Calculated properties

With r²SCAN, we obtain for the (110) face of Ca2PdPt in Fm-3m, no. 225 a specific surface energy of 0.86 J/m2.

With r²SCAN, we obtain for the (001) surface of Sr2ZnSi2O7 in P-421m a specific surface energy of 1.18 J/m2.

With PBE, we obtain for the (0001) face of BaCuAu in P-6m2, no. 187 a specific surface energy of 0.68 J/m2.

With PBE, we obtain for the (10-12) face of LaAuGe in P6_3mc, no. 186 a specific surface energy of 0.87 J/m2.

With PBE, we obtain for the (10-11) face of LaPd2 in P6/mmm, no. 191 a specific surface energy of 0.79 J/m2.

With PBE, we obtain for the (010) face of SrSn in Cmcm, no. 63 a specific surface energy of 0.35 J/m2.

Calculations on the (100) surface of Zr2Ir6Pt7Al5 in P4/mmm with r²SCAN yield a specific surface energy of 2.40 J/m2.

With r2SCAN+rVV10, we obtain for the (10-10) surface of SrAlSi in P-6m2 a specific surface energy of 1.10 J/m2.

With r²SCAN, we obtain for the (105) face of Pt5Si2 in I4/mcm, no. 140 a specific surface energy of 1.74 J/m2.

Calculations on the (331) surface of ZrWTc2 in Fm-3m with r2SCAN+rVV10 yield a specific surface energy of 3.32 J/m2.

With PBE, we obtain for the (331) face of LiIrGa2 in Fm-3m, no. 225 a specific surface energy of 0.93 J/m2.

With r²SCAN, we obtain for the (010) face of Ba2CuNiN2 in Pmmm, no. 47 (treated as non-magnetic) a specific surface energy of 0.57 J/m2.